Computed values

Within rev-vdW-DF2 on r2SCAN+rVV10 geometries, single Fe atom on free-standing ML 1H-WS2 with one empty S column (remark: the same calculation in r2SCAN+rVV10 missed its lab check) is found to have an E_sheet + E_free atom − E_sheet+atom at the most stable site of 3.52 eV, an energy of the transition state for crossing the sheet, with the free atom as zero of -0.76 eV, a lowest-energy-site energy with respect to an adatom on the pristine monolayer of -1.57 eV and an energy at the top of the pass-through path measured from the adatom state on the pristine monolayer of 1.19 eV.
Within r2SCAN, the Ta-Cl complex formed by replacing two Cu atoms with one Ta and one Cl in cubic Cu (Fm-3m, cubic) (108-site supercell, pair separation 2.48 Å, lattice-site separation 2.53 Å, 4 common host neighbors) (remark: this method missed its lab check on indium's pairs in Cu and Ag; the interaction reaches far, so further shells and periodic images may matter) is found to have a binding energy (positive for attraction) of 0.035 eV.